{"formula": "PdInGa₃", "sg": "P2₁/m, #11", "xc": "r2SCAN meta-GGA", "calculated band gap [eV]": 0.00}